Computed values

We ran r2SCAN+rVV10 on orthorhombic Y3Sb2Se [Immm] and found that its bulk modulus B_0 is 71 GPa.

We ran r2SCAN+rVV10 on cubic La6Mg2ON [Fm-3m] and found that its bulk modulus B_0 is 60 GPa.

We ran DFT-r2SCAN on BaBiO2Cl [Cmcm] and found that its bulk modulus B_0 is 42 GPa.

We ran r2SCAN+U on trigonal MnSb2O6 (manganese antimonate) [P-31m] and found that its bulk modulus B_0 is 130 GPa.

When monoclinic C4H8CdCl2N8 [P2_1/c] is calculated with r2SCAN+rVV10, the bulk modulus B_0 is 21 GPa.

When rhombohedral SrMgPdGa [R3m] is calculated with DFT-r2SCAN, the bulk modulus B_0 is 46 GPa.

We ran r2SCAN+rVV10 on defect chalcopyrite mercury indium selenide and found that its bulk modulus B_0 is 34 GPa.

We ran r2SCAN+rVV10 on Rb5SiAs3 [Pnma] and found that its bulk modulus B_0 is 19 GPa.